Calculated properties

| formula | space group | system | method | mean density of states in a window of roughly ±0.4 eV centred on EF [states/eV per atom] |
|---|---|---|---|---|
| CN2Ta3 | P-6m2, no. 187 | point defect H(N) (site 1 of 2), 1 out of 16 | r2SCAN | 0.316 |